Simulation summary

When Hf3PbO8 in Immm (-3% biaxial strain in the (001) plane, other dimensions held) is calculated with r²SCAN, the average nearest-neighbor distance is 2.049 Å, the shortest Hf nearest-neighbour distance is 2.033 Å and the d_max from Hf to its first coordination shell is 2.067 Å.
When CaLa2SnO6 in R3 (cell parameters taken from PbLa2SnO6) is calculated with r²SCAN, the average nearest-neighbor distance is 2.216 Å and the average Ca-site bond length (6 nearest neighbors) is 2.433 Å.